First-principles data

Calculations on Hf₄Se₃S (space group C2) with SCAN+rVV10 yield an average volume per atom of 18 Å³/atom.
With DFT-HSE06, we obtain for Ag2SnSSe2 (space group Cmc21) (+1.12% shear strain between [010] and [100]) a computed minimum direct band gap of 0.958 eV, an E_strain of 0.132 meV atom⁻¹ and a shear stress τ of 0.140 GPa.